Computed values

r²SCAN predicts that an O atom (bonded to 2 In, 1 Ga and 1 Zn; 3.48 Å from the defect) at an O vacancy holding one H (charge +1; as H on metal; the missing O was bonded to 3 In and 1 Ga; nearest metals Ga at 1.9 Å, In at 2.3 Å, In at 2.4 Å, In at 2.5 Å and In at 3.0 Å) in low-density a-InGaZnO4 (ρ = 5.53 g/cm³) (remark: such values missed their lab check; a learned potential made the glass) has a quadrupole coupling C_Q of ¹⁷O of 2.73 MHz and a field-gradient asymmetry η of 0.53.